Computed values

a-InGaZnO$_{4}$ at a low density of 5.24 g/cm³, O atom (bonded to 1 In and 2 Ga at 1.82 to 2.05 Å), no defects, quench #5 / LAK on r²SCAN geometries (remark: such values missed their lab check; a learned potential made the glass) / ¹⁷O quadrupole coupling C_Q (eQV_zz/h) 4.64 MHz
amorphous In-Ga-Zn oxide (In:Ga:Zn = 1:4:1), O atom (bonded to 3 Ga at 1.83 to 1.98 Å), defect-free, quenched sample 1 / r²SCAN with semicore states (remark: such values missed their lab check; a learned potential made the glass) / ¹⁷O quadrupole coupling C_Q (eQV_zz/h) 4.91 MHz
amorphous phase of In-Ga-Zn-O with 3:1:1 cation stoichiometry, O atom (neighbours In at 2.09 Å (which has 5 O), In at 2.12 Å (5 O), In at 2.12 Å (5 O); 2.35 Å from the defect) at an O vacancy (charge 0; the missing O was bonded to 3 In and 1 Ga; nearest metals In at 1.7 Å, Ga at 1.7 Å, In at 2.6 Å, In at 2.8 Å and In at 3.5 Å) / LAK on r²SCAN geometries (remark: such values missed their lab check; a learned potential made the glass) / ¹⁷O quadrupole coupling C_Q (eQV_zz/h) 4.37 MHz / η$_{Q}$ 0.58
amorphous In-Ga-Zn oxide (In:Ga:Zn = 1:1:2), O atom (bonded to 1 In, 2 Ga and 1 Zn at 1.89 to 2.29 Å), defect-free, quenched sample 1 / LAK on r²SCAN geometries (remark: such values missed their lab check; a learned potential made the glass) / ¹⁷O quadrupole coupling C_Q (eQV_zz/h) -4.22 MHz
amorphous indium gallium oxide with an atomic In:Ga ratio of 3:1, O atom (bonded to 3 In; 3.34 Å from the defect) at an O vacancy holding one H (charge +1; as H on metal; the missing O was bonded to 3 In and 1 Ga; nearest metals In at 2.0 Å, In at 2.2 Å, In at 2.3 Å, Ga at 2.9 Å and In at 3.7 Å) / LAK on r²SCAN geometries (remark: such values missed their lab check; a learned potential made the glass) / ¹⁷O quadrupole coupling C_Q (eQV_zz/h) 5.44 MHz
amorphous gallium zinc oxide with an atomic Ga:Zn ratio of 1:5, O atom (bonded to 1 Ga and 2 Zn; 3.11 Å from the defect) at interstitial H (charge -1; as a hydroxyl; nearest metals Zn at 2.5 Å, Zn at 2.6 Å, Zn at 2.7 Å, Zn at 3.0 Å and Zn at 3.0 Å) / r2SCAN meta-GGA (remark: such values missed their lab check; a learned potential made the glass; it may ionize in a larger cell; metals trap two of the electrons, and in HSE06 such forms are almost never as stable as charge +1) / ¹⁷O quadrupole coupling C_Q (eQV_zz/h) 4.88 MHz / η$_{Q}$ 0.69
amorphous gallium zinc oxide with an atomic Ga:Zn ratio of 5:1, O atom (bonded to 2 Ga at 1.80 to 1.82 Å), no defects, quench #2 / r²SCAN with semicore states (remark: such values missed their lab check; a learned potential made the glass) / ¹⁷O quadrupole coupling C_Q (eQV_zz/h) 4.93 MHz
amorphous indium zinc oxide with an atomic In:Zn ratio of 2:1, O atom (bonded to 3 In and 1 Zn at 2.02 to 2.24 Å), no defects, quench #1 / HSE06 on r²SCAN geometries (remark: such values missed their lab check; a learned potential made the glass) / ¹⁷O quadrupole coupling C_Q (eQV_zz/h) -2.26 MHz
amorphous phase of In-Ga-Zn-O with 2:1:1 cation stoichiometry, O atom (bonded to 4 In; 3.00 Å from the defect) at an O vacancy holding one H (charge +1; as H on metal; the missing O was bonded to 3 In and 1 Zn; nearest metals In at 1.9 Å, In at 2.5 Å, Zn at 2.6 Å, In at 2.7 Å and In at 3.3 Å) / HSE06 on r²SCAN geometries (remark: such values missed their lab check; a learned potential made the glass; includes a lasting rearrangement of the glass) / ¹⁷O quadrupole coupling C_Q (eQV_zz/h) -2.83 MHz
amorphous phase of In-Ga-Zn-O with 5:1:3 cation stoichiometry, O atom (bonded to 3 In at 2.12 to 2.18 Å), no defects, quench #1 / LAK on r²SCAN geometries (remark: such values missed their lab check; a learned potential made the glass) / ¹⁷O quadrupole coupling C_Q (eQV_zz/h) 3.88 MHz
amorphous phase of In-Ga-Zn-O with 3:1:2 cation stoichiometry, O atom (bonded to 3 In and 1 Zn; 3.03 Å from the defect) at an O vacancy holding one H (charge +1; as H on metal; the missing O was bonded to 2 In and 1 Ga; nearest metals In at 2.0 Å, In at 2.4 Å, Ga at 2.4 Å, Ga at 3.2 Å and Zn at 3.5 Å) / LAK on r²SCAN geometries (remark: such values missed their lab check; a learned potential made the glass) / ¹⁷O quadrupole coupling C_Q (eQV_zz/h) -2.51 MHz
amorphous indium gallium oxide with an atomic In:Ga ratio of 1:1, O atom (bonded to 3 In and 1 Ga; to 2 In and 1 Ga without the defect; 3.36 Å from the defect) at an O vacancy holding two H (charge +2; as one H on metal and a hydroxyl; the missing O was bonded to 2 In and 1 Ga; nearest metals Ga at 1.9 Å, In at 2.3 Å, In at 2.3 Å, Ga at 3.6 Å and In at 3.7 Å) / r2SCAN meta-GGA (remark: such values missed their lab check; a learned potential made the glass) / ¹⁷O quadrupole coupling C_Q (eQV_zz/h) -1.85 MHz / η$_{Q}$ 0.48
amorphous indium gallium oxide with an atomic In:Ga ratio of 1:5, O atom (bonded to 3 Ga; 3.37 Å from the defect) at interstitial H (charge +1; as a hydroxyl; nearest metals Ga at 2.3 Å, Ga at 2.6 Å, Ga at 2.6 Å, Ga at 2.7 Å and Ga at 2.9 Å) / HSE06 on r²SCAN geometries (remark: such values missed their lab check; a learned potential made the glass) / ¹⁷O quadrupole coupling C_Q (eQV_zz/h) 4.03 MHz
amorphous phase of In-Ga-Zn-O with 1:2:1 cation stoichiometry, O atom (bonded to 2 In and 1 Ga; 2.70 Å from the defect) at interstitial H (charge -1; as a hydroxyl; nearest metals Ga at 2.5 Å, Ga at 2.6 Å, Ga at 2.6 Å, Ga at 2.6 Å and In at 2.6 Å) / r2SCAN meta-GGA (remark: such values missed their lab check; a learned potential made the glass; metals trap two of the electrons, and in HSE06 such forms are almost never as stable as charge +1) / ¹⁷O quadrupole coupling C_Q (eQV_zz/h) 4.03 MHz / η$_{Q}$ 0.58
amorphous phase of In-Ga-Zn-O with 5:1:6 cation stoichiometry, O atom (bonded to 1 In and 3 Zn; 3.10 Å from the defect) at an O vacancy (charge +2; the missing O was bonded to 4 In; nearest metals In at 1.8 Å, In at 2.2 Å, In at 2.2 Å, In at 2.8 Å and In at 3.6 Å) / HSE06 on r²SCAN geometries (remark: such values missed their lab check; a learned potential made the glass; includes a lasting rearrangement of the glass) / ¹⁷O quadrupole coupling C_Q (eQV_zz/h) -1.93 MHz
amorphous phase of In-Ga-Zn-O with 4:1:1 cation stoichiometry, O atom (of a hydroxyl; neighbours Ga at 1.91 Å (which has 4 O), In at 2.24 Å (6 O); H at 0.969 Å; 0.97 Å from the defect) at interstitial H (charge -1; as a hydroxyl; nearest metals Ga at 2.4 Å, In at 2.6 Å, In at 2.7 Å, In at 2.8 Å and In at 3.2 Å) / LAK on r²SCAN geometries (remark: such values missed their lab check; a learned potential made the glass; metals trap two of the electrons, and in HSE06 such forms are almost never as stable as charge +1; includes a lasting rearrangement of the glass; the sign means little, as η is near 1) / ¹⁷O quadrupole coupling C_Q (eQV_zz/h) -7.08 MHz / η$_{Q}$ 0.85
amorphous indium zinc oxide with an atomic In:Zn ratio of 1:1, O atom (bonded to 2 In and 2 Zn; 2.80 Å from the defect) at interstitial H (charge -1; as H on metal; nearest metals Zn at 1.7 Å, In at 1.8 Å, Zn at 2.5 Å, In at 2.8 Å and Zn at 3.3 Å) / HSE06 on r²SCAN geometries (remark: such values missed their lab check; a learned potential made the glass; usually not the lowest form at this charge; the sign means little, as η is near 1) / ¹⁷O quadrupole coupling C_Q (eQV_zz/h) -3.53 MHz
amorphous indium gallium oxide with an atomic In:Ga ratio of 2:1, O atom (bonded to 2 In and 1 Ga; 2.82 Å from the defect) at an O vacancy (charge +2; the missing O was bonded to 2 In and 2 Ga; nearest metals Ga at 2.2 Å, In at 2.6 Å, In at 2.7 Å, Ga at 2.7 Å and Ga at 3.4 Å) / r2SCAN meta-GGA (remark: such values missed their lab check; a learned potential made the glass; the sign means little, as η is near 1) / ¹⁷O quadrupole coupling C_Q (eQV_zz/h) 3.56 MHz / η$_{Q}$ 0.92
amorphous phase of In-Ga-Zn-O with 1:3:2 cation stoichiometry, O atom (bonded to 2 Ga and 1 Zn; 2.33 Å from the defect) at interstitial H (charge -1; as H on metal; nearest metals Ga at 1.5 Å, Zn at 2.6 Å, Ga at 3.0 Å, Ga at 3.0 Å and Ga at 3.1 Å) / r2SCAN meta-GGA (remark: such values missed their lab check; a learned potential made the glass; usually not the lowest form at this charge) / ¹⁷O quadrupole coupling C_Q (eQV_zz/h) 6.01 MHz / η$_{Q}$ 0.13
non-crystalline In$_{2}$O$_{3}$, O atom (bonded to 4 In at 2.05 to 2.23 Å), no defects, quench #4 / HSE06 on r²SCAN geometries (remark: such values missed their lab check; a learned potential made the glass; the sign means little, as η is near 1) / ¹⁷O quadrupole coupling C_Q (eQV_zz/h) -2.00 MHz
amorphous phase of In-Ga-Zn-O with 10:1:1 cation stoichiometry, O atom (bonded to 3 In; 2.84 Å from the defect) at an O vacancy holding two H (charge 0; as two H on metals; the missing O was bonded to 3 In and 1 Zn; nearest metals In at 2.1 Å, In at 2.2 Å, Zn at 2.3 Å, In at 3.1 Å and In at 3.2 Å) / r2SCAN meta-GGA (remark: such values missed their lab check; a learned potential made the glass) / ¹⁷O quadrupole coupling C_Q (eQV_zz/h) 4.75 MHz / η$_{Q}$ 0.34
amorphous indium zinc oxide with an atomic In:Zn ratio of 1:2, O atom (bonded to 3 In and 1 Zn; 3.77 Å from the defect) at an O vacancy holding two H (charge 0; as two H on metals; the missing O was bonded to 4 In; nearest metals In at 2.3 Å, In at 2.6 Å, In at 2.6 Å, In at 2.8 Å and Zn at 3.0 Å) / LAK on r²SCAN geometries (remark: such values missed their lab check; a learned potential made the glass) / ¹⁷O quadrupole coupling C_Q (eQV_zz/h) 2.25 MHz
amorphous phase of In-Ga-Zn-O with 1:3:6 cation stoichiometry, O atom (bonded to 1 Ga and 3 Zn; 3.01 Å from the defect) at interstitial H (charge -1; as H on metal; nearest metals Zn at 1.6 Å, Zn at 1.7 Å, Zn at 2.7 Å, Zn at 3.0 Å and Zn at 3.0 Å) / LAK on r²SCAN geometries (remark: such values missed their lab check; a learned potential made the glass; usually not the lowest form at this charge) / ¹⁷O quadrupole coupling C_Q (eQV_zz/h) -2.62 MHz
amorphous indium gallium oxide with an atomic In:Ga ratio of 1:2, O atom (bonded to 2 In and 1 Ga; 3.52 Å from the defect) at interstitial H (charge -1; as a hydroxyl; nearest metals In at 2.4 Å, In at 2.7 Å, In at 2.7 Å, In at 2.8 Å and In at 3.0 Å) / r2SCAN meta-GGA (remark: such values missed their lab check; a learned potential made the glass; it may ionize in a larger cell; metals trap two of the electrons, and in HSE06 such forms are almost never as stable as charge +1; includes a lasting rearrangement of the glass) / ¹⁷O quadrupole coupling C_Q (eQV_zz/h) 4.92 MHz / η$_{Q}$ 0.70